1. restructured bare (001) surface of monoclinic ZrO2 following uptake of 2.8 HF per nm², 1.07 nm² cell: r2SCAN+rVV10 (remark: a rebuilt layer, which a real surface needn't reach) mean net atomic charge (Bader) before modification, surface O that gains 1 added H neighbors -1.26 e, mean net atomic charge (Bader) after modification, surface O with 1 added H neighbours -1.30 e, average initial length of the O–Zr back bonds left unbroken by the modification, for surface O atoms that bond to 1 added H 1.978 angstrom, final mean length of surviving O–Zr back bonds at surface O coordinated by 1 added H 2.192 angstrom